Computed values

According to r2SCAN+rVV10 shifted to the HSE06 gap, GdPSeS$_3$ in P-1 has a photon energy hν at the 1 per micron onset of direct absorption of 3.01 eV, a calculated absorption onset relative to the band gap of 0.29 eV, a photon energy hν at the 10 per micron onset of direct absorption of 3.60 eV, an α at 589 nm (direct transitions only) of 0.00 per μm and a theoretical maximum power conversion efficiency of a 0.5 μm thick solar cell from direct absorption of 3.8 %. At the r2SCAN meta-GGA level, Pt2Ga5 in C2/c shows a colour parameter L* of 83, an a* value of 0.00, a CIELAB b* of -1 and a chroma in the CIE L*a*b* colour space of 1. At the r2SCAN+rVV10 level, Fr$_2$Gd$_6$N$_2$Te$_7$ in C2/m shows an E_above_hull of 0.0 meV/atom, a mass per unit volume of 6.72 g/cc and a ΔE$_f$ with SOC of -1.711 eV per atom. At the r2SCAN meta-GGA level, PtZn2 in Cmcm shows an electronic density of states N(E$_F$) with SO coupling of 0.22 per eV per atom and an E$_{coh}$ with spin-orbit coupling of 3.19 eV per atom. According to r2SCAN meta-GGA, Sc$_4$AgGa$_2$Al in R-3m has an imaginary part of the interband dielectric function at 0.5 eV of 22, an imaginary part of the interband dielectric function at 0.75 eV of 15, an imaginary part of the interband dielectric function at 1 eV of 21, an imaginary part of the interband dielectric function at 1.25 eV of 25, an imaginary part of the interband dielectric function at 1.5 eV of 28 and an imaginary part of the interband dielectric function at 2 eV of 22. According to HSE06 hybrid DFT, Zr(Se$_2$O$_5$)(SeO$_4$) in Cc has a calculated bandgap energy of 4.9 eV. At the r2SCAN+rVV10 level, Y8AsP3Te3 in R-3m shows a Bader partial charge averaged over Y sites of 1.62 e, a Bader partial charge averaged over As sites of -1.93 e, a Bader partial charge averaged over P sites of -2.17 e and a Bader partial charge averaged over Te sites of -1.50 e. At the HSE06 hybrid DFT level, NpTa$_2$N$_5$ in Cmcm shows a calculated minimum direct band gap of 2.08 eV. At the HSE06 hybrid DFT level, CaPd$_5$Si$_3$ in Pnma shows a calculated bandgap energy of 0.0 eV. At the r2SCAN meta-GGA level, Mg2Rh5GeB2 in P4/mbm (remark: metallic, and in good metals electrons carry most of the heat) shows a ratio of bulk modulus to shear modulus of 2.10, a longitudinal speed of sound of 6.28 km/s, a S-wave velocity V$_S$ of 3.39 km/s, a mean sound speed of 3.78 km/s, a T$_D$ of 483 K and a minimum lattice contribution to the thermal conductivity of 1.3 W/m-K. At the HSE06 hybrid DFT level, La$_6$Sb$_4$O$_{12}$Te$_3$ in Fd-3m shows a calculated minimum direct band gap of 1.12 eV, a calculated band gap including spin-orbit coupling of 1.09 eV and a calculated SOC-corrected minimum direct gap of 1.09 eV. According to r2SCAN meta-GGA, ScCo$_4$Sn$_4$Ge$_2$ in I-42m has a mean Bader basin volume V$_{Bader}$ of Sc of 11.8 Å3, a mean Bader basin volume V$_{Bader}$ of Co of 13.6 Å3, a mean Bader basin volume V$_{Bader}$ of Sn of 21.2 Å3 and a mean Bader basin volume V$_{Bader}$ of Ge of 17.6 Å3.